Simulation summary

monoclinic MoTa$_6$ in C2/m | r²SCAN | spectral reflectance R(λ) at 450 nm: 47 % | spectral reflectance R(λ) at 550 nm: 47 % | spectral reflectance R(λ) at 633 nm: 50 % | spectral reflectance R(λ) at 650 nm: 51 %